Simulation summary

Q: What does rigid-ion Morse (force field) give for a (100) slab of ZrGeO4 (zirconium germanate) (space group I-4m2) (thickness t = 7.6 Å)?
A: The E_surf is 1.78 J/m2.

Task: estimate the MACE-MPA-0 (machine-learned potential) result for a (11-20) slab of Ga4CdAs4Se (space group R3m) (thickness t = 6.2 Å).
Answer: E_surf 0.49 J/m2

Task: estimate the revTPSS result for the (001) surface of Pb3SSe2 (space group Immm) (19.2 Å film) (remark: doubtful: it includes the strain energy of another functional's geometry).
Answer: E_surf 0.40 J/m2

Task: estimate the DFT (PBE) result for the (010) surface of Ta2NbC3 (space group Immm) (6.7 Å film).
Answer: E_surf 1.51 J/m2